Simulation summary

## InSc<sub>2</sub>YN<sub>4</sub> (space group Pmmm, #47)
optB88-vdW results
effective mass of electrons: 0.31 m₀

## K2NiF4-type ZrBa<sub>2</sub>O<sub>4</sub>, applied [001]–[100] shear of +1.5%
DFT-PBEsol results
remark: doubtful
effective mass of electrons: 0.52 m₀

## Rb<sub>3</sub>K<sub>3</sub>H<sub>4</sub>F<sub>2</sub> (space group C2, #5)
HISS results
effective mass of electrons: 0.63 m₀

## PbB<sub>2</sub>O<sub>3</sub>F<sub>2</sub> (space group P31m, #157)
SCAN+rVV10 results
effective mass of electrons: 0.98 m₀

## TlAu2BiCl6 (space group R-3)
DFT-PBEsol results
remark: doubtful: it relaxed to a cell whose proportions differ from the given one's by over 8%
effective mass of electrons: 0.44 m₀

## SrB2S4 (space group R-3), +2% biaxial strain in the (0001) plane
DFT-PBEsol results
remark: doubtful
effective mass of electrons: 1.26 m₀

## Pb<sub>6</sub>SSe<sub>4</sub>Te (space group P3m1, #156)
DFT-PBEsol results
remark: doubtful: the gap is so narrow that the bands may be inverted
effective mass of electrons: 0.11 m₀

## stibnite antimony trisulfide (space group Pnma, #62), applied [001]–[010] shear of +0.75%
r2SCAN+rVV10 results
effective mass of electrons: 0.40 m₀

## Sr4Zr3O10 (space group I4/mmm), +2% uniaxial strain along [100]
DFT-PBEsol results
effective mass of electrons: 0.51 m₀

## Hg<sub>2</sub>SnZn<sub>3</sub>S<sub>6</sub> (space group P1, #1)
AM05 results
effective mass of electrons: 0.30 m₀

## SnCd<sub>2</sub>Ag<sub>4</sub>GeS<sub>8</sub> (space group Pm, #6), external pressure of 1.5 GPa
DFT-r2SCAN results
effective mass of electrons: 0.15 m₀

## monoclinic AsFCl2 (space group Cm)
rev-vdW-DF2 results
effective mass of electrons: 0.95 m₀

## SiC<sub>2</sub>N<sub>4</sub> (space group Pn-3m, #224), biaxially strained by +3% in the (001) plane, cell otherwise fixed
DFT-HSE06 results
effective mass of electrons: 1.11 m₀

## Ag4CuCl5 (space group R3m)
DFT-r2SCAN results
remark: doubtful: it relaxed to a cell whose proportions differ from the given one's by over 8%
effective mass of electrons: 0.30 m₀

## SiS2 (space group C2221)
DFT-r2SCAN results
effective mass of electrons: 0.96 m₀

## ZrICl (space group P-1, #2)
r2SCAN+D3(BJ) results
remark: doubtful
effective mass of electrons: 0.87 m₀